Task: estimate the r²SCAN result for V4NiP [P4/mcc].
Answer: energy of formation -0.41 eV/atom

Task: estimate the r²SCAN result for HfTi2Al [P4/mmm].
Answer: energy of formation -0.24 eV/atom

Q: What does r²SCAN+rVV10 give for SrMgSnF6 [Cmc21]?
A: The energy of formation is -3.51 eV/atom.

Task: estimate the r²SCAN+U result for CoCrO2(OH)2 [Fdd2].
Answer: energy of formation -1.54 eV/atom

Task: estimate the r²SCAN+rVV10 result for Hg2AuTe2I [C2].
Answer: energy of formation -0.09 eV/atom

Task: estimate the r²SCAN+D4 result for SiHF3 [Pnma].
Answer: energy of formation -2.55 eV/atom

Q: What does r²SCAN give for Ba3V2O8 [R-3m]?
A: The energy of formation is -3.15 eV/atom.

Q: What does r²SCAN give for Sr5PtCdTl [Ima2]?
A: The energy of formation is -0.50 eV/atom.

Task: estimate the HSE06 result for wurtzite ZnO [P63mc].
Answer: energy of formation -1.54 eV/atom
Experimentally, it has a formation enthalpy of -348 kJ/mol (zincite, 298 K).

Q: What does r²SCAN give for FeCoNi2Al4 [P4/mmm]?
A: The energy of formation is -0.51 eV/atom.

Task: estimate the PBEsol result for NaLuW2O8 [I-4].
Answer: energy of formation -2.54 eV/atom

Q: What does r²SCAN+rVV10 give for Sr2NiO3Cl [P4/nmm]?
A: The energy of formation is -2.42 eV/atom.

Task: estimate the r²SCAN result for ordered K0.5Li0.5F [I-42d].
Answer: energy of formation -3.00 eV/atom

Q: What does r²SCAN give for Co2IrPd2 [P63/mmc]?
A: The energy of formation is 0.01 eV/atom.

Task: estimate the HSE06 result for LiLuO2 [C2/c].
Answer: energy of formation -2.99 eV/atom

Q: What does r²SCAN+U+rVV10 give for Rb3MnBr5 [I4/mcm]?
A: The energy of formation is -1.76 eV/atom.